{"compound": "Ba3MoO6", "space_group": "C2/m", "method": "DFT-r2SCAN", "hole mass (harmonic mean over directions) [m_e]": 1.858}
{"compound": "Mg2SnS4", "space_group": "Fd-3m", "method": "DFT-r2SCAN", "remark": "doubtful", "hole mass (harmonic mean over directions) [m_e]": 0.427}